Computed values

Formula	System	Functional	Remark	Result
clean molybdenum (110) surface	reaction Ta(NMe2)5 → TaC8H24N4* + C2H6N* (Ta(NMe2)5 = pentakis(dimethylamido)tantalum), surface cell area 1.12 nm²	rev-vdW-DF2//r²SCAN+rVV10	r2SCAN+rVV10 missed its lab check on barriers; the saddle may be that of another motion	TS energy relative to separated reactants -0.92 eV
Cl substituting for Al at the Al3Sc(111)/N-terminated TiN(111) coincidence interface	energetically preferred site, 0.87 nm² of interface per solute atom, 1:4 surface cells matched at 0°, mismatch strain of -3.4% and -3.4% taken up by TiN	DFT (r2SCAN)	an idealized interface, with no sites tried inside the TiN	distance between the chlorine solute and its closest scandium neighbor 2.47 Å; distance between the chlorine solute and its closest aluminum neighbor 2.48 Å; distance between the chlorine solute and its closest nitrogen neighbor 2.72 Å; Bader partial charge of the Cl impurity atom -1.03 e; Voronoi volume VV of solute Cl 15.5 Å3
Sc-doped wurtzite GaN with Sc on 33.3% of cation sites, confined to alternate (0001) planes	variable-cell relaxation to zero stress, Ga32Sc16N48 supercell	hybrid DFT (HSE06)	not checked against measurements	ε⊥^S (static, E ⊥ c) 10.55; ε33^S (static) 11.88
InP:Sn (F-43m, N_Sn = 3.1×10²⁰ cm⁻³, 1.56% of In sites)	periodically repeated neutral impurity, at the pure host's r2SCAN+rVV10 lattice constants, SOC not included	TASK on r²SCAN geometries	not checked against measurements; its carriers are neither clearly free nor bound	change in VBM energy due to doping, with the host atom cores as reference -0.016 eV; valence-band-edge spectral weight after doping 100 %; Sn share of the VB edge 0.2 %; energy of the minority-spin valence band edge relative to the majority-spin edge 0.002 eV
clean ruthenium (0001) surface	reaction [CHO2]* + Ru(tmm)(CO)3 → [CHO2]Ru(tmm)(CO)2* + CO (Ru(tmm)(CO)3 = tricarbonyl(trimethylenemethane)ruthenium) at a full inhibitor layer of HCOOH (bound by HCOOH → CHO2* + ½ H2; 7.6 per nm²), less one molecule per cell,, 10 Pa gas pressure, 1.57 nm² cell	transition-state theory on rev-vdW-DF2//r²SCAN+rVV10	not checked against measurements; from a constrained structure, not a true saddle; with estimated vibrations	lg(k/s⁻¹) for the reaction starting from the adsorbed state, 250 °C -12.8
amorphous InGaZnO4 quenched at 270 K/ps	In atom (bonded to 5 O; 3.56 Å from the defect) at an O vacancy (charge +2; the missing O was bonded to 1 In, 1 Ga and 2 Zn; nearest metals In at 2.2 Å, Ga at 2.4 Å, Zn at 2.4 Å, Zn at 2.5 Å and In at 3.6 Å)	DFT (r2SCAN)	such values missed their lab check, which had only other elements; a learned potential made the glass	¹¹⁵In quadrupolar coupling constant C_Q 187 MHz; quadrupolar asymmetry parameter ηQ 0.70
reaction Rh(acac)(cod)* → Rh(acac)* + cod* on Rh(111)	acac: acetylacetonate, cod: 1,5-cyclooctadiene	RPBE//rev-vdW-DF2	the path may rise further; only an estimate, as no saddle converged	TS energy vs. gas-phase reactant 2.54 eV
breithauptite (nickel antimonide)	-	RPBE	not checked against measurements	EPC constant λ 0.321; transport e-ph coupling strength in the a direction, λtr,a 0.349; transport EPC constant λtr (c axis) 0.394; logarithmically averaged phonon energy ħω_log 13.0 meV